First-principles data

compound, space group, system, functional, remark, "change in the relaxed work of separation per Ca atom (its segregation energy from the crystal to the new surface, negative if it embrittles) [eV]", relative change in the relaxed work of separation (from the pure crystal's) [%]
cubic aluminum (Al), "Fm-3m, No. 225", "cleavage through a sheet of Ca on Al sites in the (111) plane, 1 Ca per 4 primitive in-plane unit cells (planar density 3.63 × 10¹⁴ cm⁻²), electrically neutral cell, fracture plane between layers initially 2.30 Å apart", DFT-r2SCAN, this method missed its lab check, -1.27, -39.1